Calculated properties

G0W0@ωB97X-D3(BJ)//ωB97X-D3(BJ) predicts that gaseous Fe(C2H4)(CO)4 (name: tetracarbonyl(ethylene)iron) (remark: not checked against measurements) has a binding energy of occupied level 19 (counted from the highest, with levels of like energy grouped) of 19.7 eV, a binding energy of occupied level 20 (counted from the highest, with levels of like energy grouped) of 24.2 eV and a binding energy of occupied level 21 (counted from the highest, with levels of like energy grouped) of 34.9 eV.
G0W0@ωB97X-D3(BJ)//ωB97X-D3(BJ) gives gaseous LaH(NEtMe)2 (name: bis(ethylmethylamido)hydridolanthanum) (remark: not checked against measurements) a binding energy of occupied level 19 (counted from the highest, with levels of like energy grouped) of 24.6 eV, a binding energy of occupied level 20 (counted from the highest, with levels of like energy grouped) of 24.8 eV, a binding energy of occupied level 21 (counted from the highest, with levels of like energy grouped) of 26.9 eV and a binding energy of occupied level 22 (counted from the highest, with levels of like energy grouped) of 27.2 eV.
G0W0@ωB97X-D3(BJ)//ωB97X-D3(BJ) gives gaseous Ti(NEt2)4 (name: tetrakis(diethylamido)titanium) (remark: not checked against measurements) a binding energy of occupied level 19 (counted from the highest, with levels of like energy grouped) of 18.3 eV, a binding energy of occupied level 20 (counted from the highest, with levels of like energy grouped) of 18.5 eV, a binding energy of occupied level 21 (counted from the highest, with levels of like energy grouped) of 20.0 eV, a binding energy of occupied level 22 (counted from the highest, with levels of like energy grouped) of 20.5 eV, a binding energy of occupied level 23 (counted from the highest, with levels of like energy grouped) of 22.5 eV and a binding energy of occupied level 24 (counted from the highest, with levels of like energy grouped) of 23.9 eV.
G0W0@ωB97X-D3(BJ)//ωB97X-D3(BJ) predicts that gaseous Hf(NMe2)2(OiPr) (name: bis(dimethylamido)(isopropoxo)hafnium) (remark: not checked against measurements) has a binding energy of occupied level 19 (counted from the highest, with levels of like energy grouped) of 22.6 eV, a binding energy of occupied level 20 (counted from the highest, with levels of like energy grouped) of 24.2 eV, a binding energy of occupied level 21 (counted from the highest, with levels of like energy grouped) of 26.9 eV, a binding energy of occupied level 22 (counted from the highest, with levels of like energy grouped) of 29.8 eV, a binding energy of occupied level 23 (counted from the highest, with levels of like energy grouped) of 39.0 eV and a binding energy of occupied level 24 (counted from the highest, with levels of like energy grouped) of 39.4 eV.
G0W0@ωB97X-D3(BJ)//ωB97X-D3(BJ) predicts that gaseous Ti(CH2Ph)Cl3 (name: (benzyl)trichlorotitanium) (remark: not checked against measurements) has a binding energy of occupied level 19 (counted from the highest, with levels of like energy grouped) of 23.8 eV, a binding energy of occupied level 20 (counted from the highest, with levels of like energy grouped) of 24.4 eV, a binding energy of occupied level 21 (counted from the highest, with levels of like energy grouped) of 24.5 eV and a binding energy of occupied level 22 (counted from the highest, with levels of like energy grouped) of 26.8 eV.
G0W0@ωB97X-D3(BJ)//ωB97X-D3(BJ) predicts that gaseous Ti(NEt2)2 (name: bis(diethylamido)titanium) (remark: not checked against measurements) has a binding energy of occupied level 19 (counted from the highest, with levels of like energy grouped) of 24.1 eV and a binding energy of occupied level 20 (counted from the highest, with levels of like energy grouped) of 26.9 eV.
G0W0@ωB97X-D3(BJ)//ωB97X-D3(BJ) predicts that gaseous FeCl(CO)4 (name: tetracarbonylchloroiron) (remark: not checked against measurements) has a binding energy of occupied level 19 (counted from the highest, with levels of like energy grouped) of 17.6 eV, a binding energy of occupied level 20 (counted from the highest, with levels of like energy grouped) of 19.7 eV, a binding energy of occupied level 21 (counted from the highest, with levels of like energy grouped) of 20.2 eV, a binding energy of occupied level 22 (counted from the highest, with levels of like energy grouped) of 23.4 eV and a binding energy of occupied level 23 (counted from the highest, with levels of like energy grouped) of 35.8 eV.